DFT results

Compound & Functional & Length of the reacting Ru–Cl bond in the first reactant [Å] & MBO(Ru–Cl) for the reacting bond in the first reactant & First reactant's Hirshfeld charge on ruthenium [e] & H–N interatomic distance for the bond undergoing reaction in the second reactant [Å] & H-N Mayer BO (reacting bond, reactant 2) \\
\hline
the gas-phase protolysis Ru(NH2)Cl3 + NH3 → Ru(NH2)2Cl2 + HCl & ωB97X-D3(BJ) & 2.23 & 1.04 & 0.54 & 1.01 & 1.00 \\